First-principles data

According to PBEsol, TiNi2 (Fd-3m) ([001] axis strained uniaxially by +1.6%) has a lowest zone-centre optic mode frequency (negative when imaginary) of -40.18 cm⁻¹.
According to PBEsol, Eu3Bi2 (P-3m1) has a shear sound speed (polycrystalline) of 1.345 km/s and a Debye temperature derived from elastic moduli of 136.0 K.
According to HSE06, SnGe13 (I-4m2) has a calculated direct band gap of 0.429 eV.
According to HSE06, CaTe (P6_3/mmc) ([1-100] axis strained uniaxially by +1%) has a calculated direct band gap of 2.894 eV.
At the HSE06 level, PdPtNi2GeSi (P4mm) shows a lowest zone-centre optic mode frequency (negative when imaginary) of 98.21 cm⁻¹.
According to r2SCAN, TiTa2AlC2 (P6_3/mmc) (lattice parameters set to TiMo2AlC2 values) has a calculated energy gap of 0.00 eV.
At the PET-OMat-S (machine-learned potential) level, In7N3Sb4 (R3) shows a G_VRH of 24.70 GPa, a Young's modulus (Voigt–Reuss–Hill average) of 64.90 GPa, an elastic tensor component C11 of 95.08 GPa, an elastic tensor component C12 of 36.51 GPa, an elastic tensor component C13 of 38.45 GPa and an elastic tensor component C33 of 106.0 GPa.
According to SevenNet-l3i5 (machine-learned potential), RbAlTe2 (C2/c) has an incompressibility of 9 GPa.
At the PBEsol level, B19 TiPd (shear strain of +2.25% between the [001] and [100] directions) shows a lowest zone-centre optic mode frequency (negative when imaginary) of 78.30 cm⁻¹.
At the r2SCAN level, NiAg3 (C2/m) (remark: doubtful) shows a spin polarization near the Fermi level of -47.41 %.
At the MACE-MPA-0 (machine-learned potential) level, Ni3In (Pm-3m) (+2% [110] uniaxial strain, lateral dimensions fixed) shows a lowest zone-centre optic mode frequency (negative when imaginary) of 105.8 cm⁻¹.
According to SevenNet-l3i5 (machine-learned potential), BaSrPdAg (Amm2) (remark: without LO-TO splitting) has a highest phonon wavenumber at q = 0 (without LO–TO splitting) of 121 cm⁻¹.